Formula; Space group; System; Functional; Remark; Softest optical mode frequency at q = 0 (negative if unstable) [cm⁻¹]
YIrIn; C2/m; -; HSE06 hybrid DFT; -; 69.51
Ga2TeS; P4/mmm, #123; -; GGA-PBEsol; -; -128.4
B3Al3As2Sb4; P3m1, #156; -; PET-OMAD-S (machine-learned potential); -; 34.28
Mo2Ta3Nb4; P-3m1, #164; -; MACE-MPA-0 (machine-learned potential); -; 82.99
NiPtSr2O6; R-3, #148; -; SevenNet-l3i5 (machine-learned potential); -; 60.55
CuPt-ordered Ga2PAs; -; -; GGA-PBEsol; -; 67.38
C16H22O8; P-1, #2; under an applied pressure of 1 GPa; rVV10; doubtful: the cell isn't fully relaxed; 59.12
YMn3Ni2; P6/mmm; -; PET-OMat-S (machine-learned potential); not the ground state; 111.8
TiSc2Ge; Cmcm, #63; -; GGA-PBEsol; doubtful: it relaxed to a cell whose proportions differ from the given one's by over 8%; 72.61
Cr2Nb2Ti3; C2/m, #12; -; GGA-PBEsol; -; 108.8
Ag2P2S7; C2/m, #12; -; MACE-MPA-0 (machine-learned potential); -; -177.4
Ir7GeSi6; P4/mmm, #123; -; SevenNet-0 (machine-learned potential); -; -52.50
Al5Pt2Nb; I4/mmm, #139; -; MACE-MPA-0 (machine-learned potential); -; 56.23
AgAuSc; I4mm, #107; -; DFT-LDA; -; 129.9
Rh2Pd3PtFe2; Pmmm, #47; -; PET-OMat-S (machine-learned potential); -; 88.99
SnV2O6; C2/c, #15; -; MACE-MPA-0 (machine-learned potential); -; 65.38
β-Fe2O3; -; -; GGA-PBEsol; doubtful; -273.5
Sc5PdGa4; P4/mmm; -; HSE06 hybrid DFT; -; 67.36
Ti5C2N3; Immm; -; SevenNet-0 (machine-learned potential); -; 114.8
Li4Sr2Ba; Immm, #71; -; GGA-PBEsol; -; 40.67
BiCuCa; P6_3mc, #186; -; PET-OMat-S (machine-learned potential); -; 65.66
LuMgSn2; P4/nmm; -; PET-OMAD-S (machine-learned potential); -; 39.07
SrS3; P-42_1m, #113; -; GGA-PBEsol; -; 91.53
HfNa2BaSe4; I-42m, #121; -; PET-OMAD-S (machine-learned potential); -; 34.36
FeRuP4; P2/m, #10; -; GGA-PBEsol; -; 200.0
BaSrTl4O4; P2/m; -; rVV10; -; 33.59
RuK2O2F4; C2/m, #12; -; MACE-MPA-0 (machine-learned potential); -; 61.02
YNbGe; I4/mmm; -; PET-MAD-S 1.6 (machine-learned potential); -; 115.9
Al2In5N3P4; R3m, #160; -; PET-OMAD-S (machine-learned potential); -; 32.81
FeCo2Ga3; P4/mmm; -; r2SCAN meta-GGA; doubtful: it relaxed to a cell whose proportions differ from the given one's by over 8%; 108.4
GaNiMg; I4mm, #107; -; GGA-PBEsol; -; 173.6
Cd7Se5Te2; R3m, #160; -; MACE-MPA-0 (machine-learned potential); -; 17.17